rutile TiO2, (101) film strained 25% of the way to the lattice of MoO2, space group P1 by HSE06 on r2SCAN+rVV10 geometries (remark: not checked against measurements; its symmetry isn't settled) => calculated energy gap 3.42 eV
5-layer stack of MoS2 in AbA BcB CaC AcA CbC stacking, site order: bottom to top, uppercase = anion by DFT (LDA) (remark: not checked against measurements) => calculated energy gap 0.79 eV